According to r2SCAN+D3(BJ)-ATM, Li2ZnGeS4 (I-42m) (remark: doubtful) has a direction-averaged hole mass mh (harmonic mean) of 1.351 m_e. At the PET-OMAD-S (machine-learned potential) level, Al2In2AsSb3 (P3m1, trigonal) shows a K0 of 48 GPa. At the HSE level, BaCu2O2 (I41/amd) shows a calculated E_gap of 2.61 eV. At the HSE level, SrO2 (Cmcm, orthorhombic) shows a calculated E_gap of 4.46 eV.